| compound | space group | case | functional | net magnetic moment [μB/atom] |
|---|---|---|---|---|
| Li2ZnMnO4 | P-6m2 | - | DFT-r2SCAN | 0.38 |
| BCoFe | Ima2, orthorhombic | +1.5% biaxial strain in the (001) plane | DFT-PBEsol | 0.98 |
| F12Fe3HfRb2 | C2/m, monoclinic | - | PBE+U | 0.22 |
| LuO7RbV2 | P4/mmm, tetragonal | - | DFT-r2SCAN | 0.00 |
| O2V | Fd-3m, cubic | - | DFT-HSE06 | 0.33 |
| NaKNiF4 | I4mm | +2.4% biaxial strain in the (001) plane, other dimensions held | PBE+U | 0.29 |
| BaCCo2O | Fmmm, orthorhombic | - | DFT-PBEsol | 0.00 |
| CrGeTe3 | - | nanosheet | DFT-PBEsol | 0.60 |
| C2Si2SnTi | P3m1, trigonal | - | DFT-PBE | 0.06 |
| WCo2Al | Fm-3m | spins alternating (111) planes | DFT-PBEsol | 0.00 |
| NiMn2Zn | P4/mmm | - | DFT-PBE | 1.79 |
| Ca3FeO4F | I4/mcm | - | PBE+U | 0.00 |
| Bi2CaMn | I-4m2, tetragonal | +4.5% uniaxial strain along [100] | DFT-PBEsol | 0.00 |
| Se4VW | P-6m2, hexagonal | - | DFT-PBE | 0.14 |
| FeMnPt2 | I-4m2, tetragonal | -1.5% uniaxial strain along [001], other dimensions held | DFT-PBE | 0.14 |
| VNbS4 | - | sheet, +4% biaxial strain in its plane | DFT-HSE06 | 0.33 |